derived from HSE06, and from the study of doping limits (r2SCAN, against HSE06's band edges) predicts that Zn5I2O12 (space group P312, no. 149) has a separation of the n-type and p-type Fermi-level pinning energies of 0.14 eV.
derived from HSE06+D3, and from the study of doping limits (r2SCAN+rVV10, against HSE06's band edges) predicts that Ga2MgS4 (space group R-3m, no. 166) has a separation of the n-type and p-type Fermi-level pinning energies of 1.43 eV.
derived from HSE06, and from the study of doping limits (r2SCAN+rVV10, against HSE06's band edges) predicts that GaCsSb4Si2Se12 (space group Cc, no. 9) has a separation of the n-type and p-type Fermi-level pinning energies of 0.55 eV.
derived from HSE06, and from the study of doping limits (r2SCAN+rVV10, against HSE06's band edges) gives AlMg2AgTe4 (space group I-42m, no. 121) a separation of the n-type and p-type Fermi-level pinning energies of 0.98 eV.